DFT results

1. amorphous In-Ga-Zn oxide (In:Ga:Zn = 1:2:1), O atom (bonded to 2 In and 2 Ga; 2.42 Å from the defect) at an O vacancy (charge +2; the missing O was bonded to 2 Ga and 2 Zn; nearest metals Ga at 2.1 Å, Zn at 2.2 Å, Zn at 2.5 Å, Ga at 2.6 Å and Ga at 3.4 Å): r²SCAN (remark: such values missed their lab check; a learned potential made the glass) C_Q (e²qQ/h) of ¹⁷O -3.48 MHz, EFG asymmetry parameter η 0.86
2. amorphous In-Ga-Zn oxide (In:Ga:Zn = 2:1:2), O atom (bonded to 1 In, 1 Ga and 2 Zn; 3.61 Å from the defect) at an O vacancy (charge 0; the missing O was bonded to 2 In and 1 Ga; nearest metals In at 1.5 Å, In at 2.0 Å, Ga at 2.1 Å, Ga at 3.2 Å and Zn at 3.4 Å): r²SCAN (remark: such values missed their lab check; a learned potential made the glass; the sign means little, as η is near 1) C_Q (e²qQ/h) of ¹⁷O -2.05 MHz, EFG asymmetry parameter η 0.94
3. amorphous mixed oxide of indium, gallium and zinc in the atomic proportions 4:1:1, O atom (bonded to 2 In and 1 Ga; 2.50 Å from the defect) at an O vacancy with one H 4.1 Å away (charge -1; as H on metal; the missing O was bonded to 3 In and 1 Ga; the metals nearest to the vacant site are In at 1.6 Å, In at 1.7 Å, In at 2.5 Å, In at 3.3 Å and In at 3.4 Å): r²SCAN (remark: such values missed their lab check; a learned potential made the glass; it may ionize in a larger cell; metals trap two of the electrons, and in HSE06 such forms are almost never as stable as charge +1) C_Q (e²qQ/h) of ¹⁷O 6.00 MHz, EFG asymmetry parameter η 0.48
4. amorphous mixed oxide of indium, gallium and zinc in the atomic proportions 1:1:4, O atom (bonded to 1 Ga and 3 Zn; 3.00 Å from the defect) at an O vacancy (charge 0; the missing O was bonded to 3 Zn; nearest metals Zn at 1.6 Å, Zn at 1.7 Å, Zn at 2.1 Å, Zn at 3.0 Å and Zn at 3.0 Å): LAK on r²SCAN geometries (remark: such values missed their lab check; a learned potential made the glass) C_Q (e²qQ/h) of ¹⁷O -2.64 MHz